At the rev-vdW-DF2 level, monoclinic SbSe2 (C2/m) (starting from the C2 structure) shows a theoretical band gap of 0.48 eV.

At the SOGGA level, hexagonal intermetallic LaLi3Al2 (P6/mmm) shows a theoretical band gap of 0.00 eV.